## α-quartz SiO2(0001) with 9.7 geminal silanols per nm², etch step (*O)2SiF2 + HCl(g) + H2O(g) → (*O)SiClF2 + *OH + H2O(g) (HCl breaking the Si-O back bond, with H2O as the proton's relay), 1.44 nm² cell
rev-vdW-DF2//r²SCAN+rVV10 results
remark: r2SCAN+rVV10 missed its lab check on barriers; a higher saddle may lie on the way; a lower adsorbed state, with the proton already passed, may exist; the saddle covers only a later part of the step
activation energy E$_{a}$ with respect to the adsorbed reactant state: 1.64 eV

## 2×1-reconstructed Si(001), otherwise H-terminated, reaction SiH3CH3(g) → SiH2CH3* + H* (dissociative adsorption; SiH2CH3 goes to the Ge atom and H to the Si atom) at the two atoms of one dimer (bare Si and bare Ge), 2.36 nm² cell
ωB97M-V//r²SCAN+rVV10 results
remark: r2SCAN+rVV10 missed its lab check on barriers
energy barrier measured from the adsorbed state: 0.45 eV
transition state energy with respect to the isolated reactants: -0.16 eV
energy barrier of the reverse step: 2.15 eV

## amorphous Si3N4 with 4.3 NH2 and 4.3 NH per nm², reaction BuCCH → C6H10* (in which the surface's Si-N bond parts; BuCCH = 1-hexyne), 1.16 nm² cell
optB88-vdW//r²SCAN+rVV10 results
remark: r2SCAN+rVV10 missed its lab check on barriers; its edge-sharing tetrahedra may be unusually reactive; one patch of a glass that a learned potential made; the slab has a lower form
reaction barrier from the adsorbed state: 2.29 eV
TS energy relative to separated reactants: 1.42 eV

## otherwise clean AlN(11-20), reaction OH* → O* + H* (decomposition of an adsorbed fragment; the group's H moves to a surface N atom that is three or more bonds from its site, and its O atom bonds to a surface Al atom that is two bonds from its site) at two bonded surface atoms (Al-OH and N-H), 1.07 nm² cell
HSE06-D3(BJ)//r²SCAN+rVV10 results
remark: r2SCAN+rVV10 missed its lab check on barriers
E$_{a}$: 1.40 eV
E$_{a}$ (reverse): 0.15 eV

## Si(100)-(2×1) with Cl-Si-Si-Cl surface dimers (one Cl per dimer atom), reaction SiH4 → SiH3* + H* (opening one of the surface's Si-Si bonds), 1.18 nm² cell
HSE06-D3(BJ)//r²SCAN+rVV10 results
remark: r2SCAN+rVV10 missed its lab check on barriers
reaction barrier from the adsorbed state: 2.22 eV
TS energy relative to separated reactants: 2.06 eV

## F-covered amorphous HfO$_{2}$ (6.7 F atoms/nm²), ligand transfer F* + Si(CH3)3(NMe2) → NMe2* + SiF(CH3)3, which hands NMe2 to a top Hf atom (originally bonded to 5 F and 1 O), 1.19 nm² cell
rev-vdW-DF2//r²SCAN+rVV10 results
remark: r2SCAN+rVV10 missed its lab check on barriers; one patch of a glass that a learned potential made; the surface is metastable, as it has a lower form
energy barrier from the adsorbed state: 1.23 eV
TS energy relative to separated reactants: 0.25 eV
reverse barrier from the adsorbed products: 0.54 eV
effective barrier including desorption, defined as the largest rise from any state to a later state: 1.23 eV

## H-covered Ge(111), reaction Ge2H6(g) + H* → GeH3* + GeH4(g) (exchange with a surface group; the molecule's Ge atom gives one of its own H atoms to the leaving group, and takes the surface's) at a surface Ge atom, 1.25 nm² cell
ωB97M-V//r²SCAN+rVV10 results
remark: not checked against measurements; the saddle covers only part of the step
energy barrier measured from the adsorbed state: 1.65 eV
transition state energy with respect to the isolated reactants: 1.37 eV
reverse barrier from the adsorbed products: 1.86 eV
energetic span of the reaction path, desorption included (largest rise from any state to a later one): 1.65 eV

## Cu(111) (clean surface), reaction C11H19O2* + H2O → Hthd + OH* at a full inhibitor layer of 2,2,6,6-tetramethyl-3,5-heptanedione (enol) (bound by Hthd → C11H19O2* + ½ H2; 1.3 per nm²), 1.48 nm² cell
rev-vdW-DF2//r²SCAN+rVV10 results
remark: r2SCAN+rVV10 missed its lab check on layers' densities and losses; includes a rearrangement of the surface
reaction barrier from the adsorbed state: 0.35 eV